Computed values

With r2SCAN+rVV10, we obtain for the reaction O(surface) + 2 HF(g) → 2 F(surface) + H2O(g) on initially clean amorphous InGaZnO₄ with 3.4 O atoms per nm² each replaced by 2 F (1.16 nm² cell) (remark: not checked against measurements; a rebuilt layer, which a real surface needn't reach; one patch of a glass that a learned potential made) an average reaction energy from zero to this coverage of -2.06 eV and an average reaction energy from 1.7 per nm² to this coverage of -1.98 eV.
Calculations on the reaction 1/2 I2(g) → I(surface) on iodine-modified NiSi(010) (initially bare, 3.5 adsorbed I/nm², Pnma indexing with b as the smallest lattice constant) (1.13 nm² cell) with RPBE//r2SCAN+rVV10 (remark: not checked against measurements; a rebuilt layer, which a real surface needn't reach; the starting surface has a lower form) yield an average reaction energy from zero to this coverage of -0.98 eV and an average reaction energy from 0.9 per nm² to this coverage of -0.89 eV.
With RPBE//r2SCAN+rVV10, we obtain for the reaction HI(g) → I(surface) + 1/2 H2(g) on initially bare RuAl(110), after adsorbing 1.0 I per nm² (1.00 nm² cell) (remark: r2SCAN+rVV10 missed its lab check; its electronic state is in doubt; r2SCAN+rVV10's magnetism here may be an artefact) an average reaction energy from zero to this coverage of -1.61 eV.
With RPBE//r2SCAN+rVV10, we obtain for the reaction 1/2 S2(g) → S(surface) on Al(111) slab, initially bare, with S surface coverage of 1.2 atoms per square nanometre (0.83 nm² cell) (remark: r2SCAN+rVV10 missed its lab check) an average reaction energy from zero to this coverage of -2.20 eV.
With rev-vdW-DF2//r2SCAN+rVV10, we obtain for the reaction OH(surface) + HF(g) → F(surface) + H2O(g) on rearranged configuration of the OH-covered amorphous SiO₂ surface after exchange of 4.1 OH groups per nm² for F (1.45 nm² cell) (remark: not checked against measurements; a rebuilt layer, which a real surface needn't reach; one patch of a glass that a learned potential made) an average reaction energy from zero to this coverage of -0.30 eV and an average reaction energy from 2.8 per nm² to this coverage of -0.24 eV.
With HSE06//r2SCAN+rVV10, we obtain for the reaction O(surface) + Cl2(g) → 2 Cl(surface) + 1/2 O2(g) on originally unterminated anatase TiO₂(101) in which 5.2 oxygen atoms per nm² have each been exchanged for 2 chlorine (1.16 nm² cell) (remark: not checked against measurements) an average reaction energy from zero to this coverage of 0.31 eV.
Calculations on the reaction HCl(g) → HCl(surface, split or whole) on surface obtained by adsorbing 6.8 HCl per nm² on the bare (111) face of bixbyite-structured In₂O₃ (1.78 nm² cell) with RPBE//r2SCAN+rVV10 (remark: not checked against measurements; a rebuilt layer, which a real surface needn't reach) yield an average reaction energy from zero to this coverage of -0.97 eV and an average reaction energy from 5.1 per nm² to this coverage of -1.01 eV.
With rev-vdW-DF2//r2SCAN+rVV10, we obtain for the reaction 1/2 O2(g) → O(surface) on Cu(110) slab, initially bare, with O surface coverage of 22.3 atoms per square nanometre (0.72 nm² cell) (remark: r2SCAN+rVV10 missed its lab check; a rebuilt layer, which a real surface needn't reach; r2SCAN+rVV10's magnetism here may be an artefact) an average reaction energy from zero to this coverage of -1.45 eV and an average reaction energy from 16.7 per nm² to this coverage of -1.31 eV.